Simulation summary

Within r2SCAN+rVV10, orthorhombic Cu₂HgSiTe₂Se₂ (Fmm2) is found to have a √⟨u²⟩ per Cartesian component for Cu at 0 K of 0.054 Å, a √⟨u²⟩ per Cartesian component for Hg at 0 K of 0.047 Å, a √⟨u²⟩ per Cartesian component for Si at 0 K of 0.050 Å, a √⟨u²⟩ per Cartesian component for Te at 0 K of 0.039 Å and a √⟨u²⟩ per Cartesian component for Se at 0 K of 0.044 Å.
Within r2SCAN+rVV10, monoclinic Cs₈I₄Br₃ (C2/m) is found to have a nearest-neighbour bond length d(Cs–Br) of 3.65 Å and a nearest-neighbour bond length d(Cs–I) of 3.74 Å.